Simulation summary

## NbSnF6 (P-1, triclinic)
r2SCAN+rVV10 results
remark: the magnetic order is undecided
largest site-resolved magnetic moment: 0.47 Bohr magnetons
magnetic polarization J: 0.09 T
energy of the lowest non-ferromagnetic order relative to the ferromagnetic state: 0.0 meV per magnetic atom

## VSc2N3 (Immm, orthorhombic)
r2SCAN meta-GGA results
density ρ: 4.83 g cm⁻³
E_coh: 6.36 eV atom⁻¹
DOS(EF): 0.097 per eV per atom

## Mn2Ti4Sc (R-3m, rhombohedral), double counting: fixed, bands: r2scan, kelvin: 600
r2SCAN+DMFT at 600 K with a fixed double counting, paramagnetic results
energy gap from paramagnetic DMFT: 0.0 eV
max. long-lived local moment mz (DMFT, PM phase): 1.33 Bohr magnetons
largest equal-time local moment ⟨m_z²⟩^(1/2) from dynamical mean-field theory (DMFT): 2.34 Bohr magnetons

## AlMn3LaN4 (C2/m, monoclinic)
r2SCAN meta-GGA results
density ρ: 5.94 g cm⁻³
energy above the lowest-energy combination of other phases: 34 meV atom⁻¹
E_coh: 5.04 eV atom⁻¹
DOS(EF): 0.18 per eV per atom

## CdAg2GeTe2Se2 (C2, monoclinic)
r2SCAN+rVV10 results
atomic volume: 28.6 Å^3/atom

## Ca4HfSi4O14·5H2O (P1, triclinic)
r2SCAN+rVV10 results
atomic volume: 10.0 Å^3/atom

## CoPd2Si (Pnma, orthorhombic), (101) slab
r2SCAN meta-GGA results
E_vac − EF: 4.58 eV

## MoTiSi2 (P2_1/m, monoclinic)
r2SCAN meta-GGA results
remark: the magnetic order is undecided
largest site-resolved magnetic moment: 0.40 Bohr magnetons
magnetic polarization J: 0.00 T
absolute value of the spin polarization at EF: 0.00 %
energy of the lowest non-ferromagnetic order relative to the ferromagnetic state: -2 meV per magnetic atom